monoclinic HfO2 in P21/c, F on O's site next to interstitial H, on the O site with 3 Hf neighbours at a mean 2.08 Å, net spin 1 μB at charge +1 and 0 μB at charge 0, in a metastable form at charge +1; HISS (remark: one charge is never the lowest (negative U); the host also self-traps holes; such values missed their lab check); vertical transition energy for radiative hole capture, initial charge state 0 0.89 eV; E_abs for hole photoemission to the valence band from q = +1 (vertical) 5.18 eV